Simulation summary

When Sb<sub>2</sub>O<sub>2</sub>S (space group Pnnm) is calculated with OFR2, the formation energy is -0.93 eV per atom.
When KNaS (space group Pnma) is calculated with rev-vdW-DF2 (remark: doubtful: it includes the strain energy of another functional's geometry), the formation energy is -0.95 eV per atom.
We ran PBEsol on the rubidium sodium telluride RbNaTe (space group P4/nmm) and found that its formation energy is -0.99 eV per atom.
When AlNbO<sub>4</sub> (aluminum niobate) (space group F-43m) is calculated with RPA@r2SCAN, the formation energy is -2.88 eV per atom.
We ran HSE06 on the zirconium titanium silicide ZrTiSi (space group I4/mmm) and found that its formation energy is -0.83 eV per atom.
We ran PBEsol on double perovskite Ba<sub>2</sub>ErBiO<sub>6</sub> and found that its formation energy is -2.44 eV per atom.
When the Ti-Nb-W-Al compound TiNbWAl (space group P4mm) is calculated with HSE06, the formation energy is -0.27 eV per atom.
We ran r2SCAN on Y2Zn6Sn (space group P-3m1) and found that its formation energy is -0.35 eV per atom.